amorphous InGaZnO4 of low density (5.24 g/cm³), Zn atom (bonded to 4 O at 1.93 to 2.02 Å) (the higher in coupling of 2 such), defect-free, quenched sample 8 by HSE06 on r2SCAN geometries (remark: such values missed their lab check; a learned potential made the glass) -> C_Q(⁶⁷Zn) -17.8 MHz